Calculated properties

formula & symmetry & case & theory & result \\
\hline
Hf2GaO & R3m, No. 160 & - & r²SCAN & density 12.00 g/cm³; mean distance to the nearest neighbour 2.445 Å; lattice constant a 3.092 Å; lattice constant c 22.18 Å; mean distance from the Hf site to its 3 nearest neighbours 2.312 Å \\
ordered HgS0.875Se0.125 & P3m1, No. 156 & - & r²SCAN & density 7.480 g/cm³; mean distance to the nearest neighbour 2.572 Å; lattice constant a 4.213 Å; lattice constant c 27.55 Å; mean distance from the Hg site to its 4 nearest neighbours 2.582 Å \\
Sr3MgO4 & Cmmm & - & r²SCAN & density 4.760 g/cm³; mean distance to the nearest neighbour 2.402 Å; lattice constant a 7.028 Å; lattice constant b 9.863 Å; lattice constant c 3.534 Å; mean distance from Sr to its 6 nearest neighbours 2.523 Å \\
ordered In0.25Ga0.5Al0.25As & P-42m, No. 111 & - & HSE & density 4.975 g/cm³; mean distance to the nearest neighbour 2.490 Å; lattice constant a 5.783 Å; lattice constant c 5.798 Å; mean distance from the As site to its 4 nearest neighbours 2.508 Å \\
Cs4GaI5 & I4, No. 79 & - & GGA-PBEsol & density 3.993 g/cm³; mean distance to the nearest neighbour 3.432 Å; lattice constant a 11.65 Å; lattice constant c 7.575 Å; mean distance from Cs to its 6 nearest neighbours 3.792 Å \\
Sn2Ge2STeSe2 & Pm & - & r2SCAN+rVV10 & density 5.567 g/cm³; mean distance to the nearest neighbour 2.627 Å; lattice constant a 4.581 Å; lattice constant b 3.990 Å; lattice constant c 11.43 Å; β of the conventional cell 90.53 ° \\
Ge2TiNbO6 & R3, No. 146 & - & r2SCAN+rVV10 & density 4.504 g/cm³; mean distance to the nearest neighbour 1.956 Å; lattice constant a 5.007 Å; lattice constant c 19.46 Å; mean distance from the Ti site to its 6 nearest neighbours 1.992 Å \\
La2HfZrO7 & Cm, No. 8 & at 15 GPa & r²SCAN & density 7.923 g/cm³; mean distance to the nearest neighbour 2.152 Å; shortest distance from Hf to its first shell of neighbours 2.118 Å; longest distance from Hf to its first shell of neighbours 2.121 Å; change in volume -30.75 % \\
CsGeSbCl6 & P312, No. 149 & - & r²SCAN & density 2.763 g/cm³; mean distance to the nearest neighbour 2.765 Å; lattice constant a 6.919 Å; lattice constant c 7.828 Å; mean distance from the Cl site to its 2 nearest neighbours 2.677 Å \\
Li2TeBr6 & R-3, No. 148 & - & HSE06+D3 & density 4.029 g/cm³; mean distance to the nearest neighbour 2.710 Å; lattice constant a 6.763 Å; lattice constant c 19.38 Å; mean distance from Li to its 6 nearest neighbours 2.736 Å \\
AlNb2Mo2W & Cm, No. 8 & - & GGA-PBEsol & density 10.21 g/cm³; mean distance to the nearest neighbour 2.717 Å; lattice constant a 8.776 Å; lattice constant b 6.557 Å; lattice constant c 7.012 Å; β of the conventional cell 108.4 ° \\
Zr2VMn & R-3m, No. 166 & - & GGA-PBEsol & density 7.176 g/cm³; mean distance to the nearest neighbour 2.781 Å; lattice constant a 4.536 Å; lattice constant c 11.23 Å; mean distance from the Mn site to its 8 nearest neighbours 2.788 Å \\
Al4Pt2GaSi & P-6m2, No. 187 & - & r²SCAN & density 7.743 g/cm³; mean distance to the nearest neighbour 2.507 Å; lattice constant a 4.431 Å; lattice constant c 7.515 Å; mean distance from the Al site to its 11 nearest neighbours 2.787 Å \\
InScB2Sb4 & I-42m, No. 121 & - & r²SCAN & density 5.622 g/cm³; mean distance to the nearest neighbour 2.440 Å; lattice constant a 5.357 Å; lattice constant c 13.76 Å; mean distance from the Sb site to its 2 nearest neighbours 2.300 Å \\
VRu & Cmmm, No. 65 & - & GGA-PBEsol & density 9.599 g/cm³; mean distance to the nearest neighbour 2.571 Å; lattice constant a 5.868 Å; lattice constant b 6.172 Å; lattice constant c 2.904 Å; mean distance from the Ru site to its 13 nearest neighbours 2.709 Å \\
NbAl & P6_3/mmc, No. 194 & - & r²SCAN & density 5.786 g/cm³; mean distance to the nearest neighbour 2.866 Å; lattice constant a 2.930 Å; lattice constant c 9.257 Å; mean distance from the Nb site to its 12 nearest neighbours 2.898 Å \\